Calculations on Sc3InN4 [C2/m] (C2/m order with 38% unlike pairs) with PBE0 (remark: doubtful: it includes the strain energy of another functional's geometry) yield an energy difference ΔE with respect to the C2/m arrangement having 46% dissimilar-atom pairs of -0.681 meV/atom.
Calculations on Mo2W [C2/m] (+3.6% shear strain between [010] and [001]) with PET-MAD-S 1.6 (machine-learned potential) yield a strain energy of 6.758 meV/atom and a shear component of the stress tensor of 3.802 GPa.
Calculations on LaLi4Ba [F-43m] with DFT (PBEsol) yield a D_calc of 2.939 g/cm^3, a mean NN distance of 3.278 Å, an a-axis lattice constant of 8.823 Å and a ⟨d⟩ from the Li site to its 6 NNs of 3.120 Å.
With DFT (PBEsol), we obtain for hexagonal tungsten carbide (-0.5% biaxial strain in the (0001) plane) an electronic density of states near the Fermi level (within about 0.2 eV) of 0.141 states/eV per atom, a strain energy of 1.721 meV/atom and a ⟨σ_∥⟩ (tension positive) of -4.675 GPa.